HSE06 run on Ba2Sb (Fm-3m) finished: elastic constant C44 = 7.83 GPa, Poisson's ratio (Hill average) = 0.311, longitudinal speed of sound in a polycrystal = 2.895 km/s, transverse speed of sound in a polycrystal = 1.516 km/s, elastic Debye temperature = 140.4 K
PET-MAD-S 1.6 (machine-learned potential) run on Ti2MoPd (#123) finished: elastic constant C44 = 53.60 GPa, Poisson's ratio (Hill average) = 0.344, longitudinal speed of sound in a polycrystal = 5.401 km/s, transverse speed of sound in a polycrystal = 2.631 km/s, elastic Debye temperature = 351.5 K
PBEsol run on In7As6Sb (#160) finished: elastic constant C44 = 22.08 GPa, Poisson's ratio (Hill average) = 0.300, Vickers hardness (empirical estimate) = 3.712 GPa, longitudinal speed of sound in a polycrystal = 3.915 km/s, transverse speed of sound in a polycrystal = 2.094 km/s, elastic Debye temperature = 226.4 K
PBEsol run on Hf3MnO (#221) finished: elastic constant C44 = 75.82 GPa, largest spin moment on one atom = 3.066 μB, Poisson's ratio (Hill average) = 0.269, longitudinal speed of sound in a polycrystal = 4.641 km/s, transverse speed of sound in a polycrystal = 2.609 km/s, elastic Debye temperature = 341.4 K